DFT results

SevenNet-0 (machine-learned potential) predicts that AuLi<sub>3</sub>F<sub>6</sub> in R3 has a heat of formation of -2.11 eV per atom.